Simulation summary

* monoclinic hafnia (space group P2_1/c), substitutional Ti impurity at the Hf site neighboring an O interstitial, in its lowest form at each charge: HSE06 hybrid DFT (remark: not checked against measurements) relaxation volume for q = -2, E_F at the VBM -4.0 Å3, ΔV_rel (q = -2, E_F = E_C) -4.1 Å3, dΔE_f/dε for (001) in-plane biaxial strain (positive in tension), q = -2, ε_F = 0 at the VBM 77 meV/%, first derivative of the defect formation energy with respect to tensile strain, [100] uniaxial stress, q = -2, Fermi level pinned at the top of the valence band 37 meV/%